Be1 Mg1 Se2 (I-42d) | DFT-HSE06 | calculated VBM–CBM gap 3.65 eV
Ba3 Bi1 Sb2 Sc1 (C2/m) | DFT-r2SCAN | calculated VBM–CBM gap 1.12 eV